Simulation summary

Compound; Symmetry; Method; Remark; Result
Cu2O(111) with a Na(111) overlayer; -; r2SCAN+rVV10 with HSE06 band edges; this method failed a lab check: a barrier's change between two metals on one substrate; "n-type Schottky barrier 0.420 eV; p-type Schottky barrier 1.53 eV"
CaBe2Ge2-type YIr2Si2; -; r²SCAN; -; bulk elastic modulus 194 GPa
SrTe(100)/Ba2NF(0001) stack; -; r2SCAN+rVV10 with HSE06 band edges; -; "band offset VBM(SrTe) − VBM(Ba2NF) -0.943 eV; band offset CBM(SrTe) − CBM(Ba2NF) -0.584 eV"
P63/mmc Zr2N2S(0001) on I41/amd TiO2(101); -; r2SCAN+rVV10 with HSE06 band edges; -; "band offset VBM(Zr2N2S) − VBM(TiO2) 2.26 eV; band offset CBM(Zr2N2S) − CBM(TiO2) 0.100 eV"
MgZn2S3; Cmc2_1; evGW0; -; computed band gap 4.60 eV
KI(110)/rhombohedral Al2O3(01-12) stack, coincidence cell 2; -; r2SCAN+rVV10 with HSE06 band edges; -; "band offset VBM(KI) − VBM(Al2O3) 1.55 eV; band offset CBM(KI) − CBM(Al2O3) -1.93 eV"
ilmenite-type CaSnO3(01-12)/AlInN2(100) [wurtzite (11-20)] stack, coincidence cell 2; -; r2SCAN+rVV10 with HSE06 band edges; -; "band offset VBM(CaSnO3) − VBM(AlInN2) -1.93 eV; band offset CBM(CaSnO3) − CBM(AlInN2) 0.362 eV"
YSe(100)/TiSi2(001) (Fddd), coincidence cell 3; -; r2SCAN+rVV10; -; "work of separation (WoS) 1.80 J m-2; shortest distance across the interface 2.74 Å; contact potential -0.948 eV"
hexagonal BN(0001)/GaP(110); -; r2SCAN+rVV10; -; "work of separation (WoS) 0.262 J m-2; shortest distance across the interface 3.40 Å; interface dipole potential -0.240 eV"
I41/amd Sn(100) on I-42d ZnSnAs2(101), fit 2; -; r2SCAN+rVV10; -; "shortest distance across the interface 2.68 Å; interface dipole potential -0.839 eV"
SrMg2As2(10-11)/Ge(111) stack, coincidence cell 3; -; r2SCAN+rVV10 with HSE06 band edges; -; "band offset VBM(SrMg2As2) − VBM(Ge) -0.895 eV; band offset CBM(SrMg2As2) − CBM(Ge) 0.293 eV"
Zr3GeO8(001)/SrZn2As2(0001); -; r2SCAN+rVV10; -; "work of separation (WoS) 0.911 J m-2; shortest distance across the interface 2.02 Å"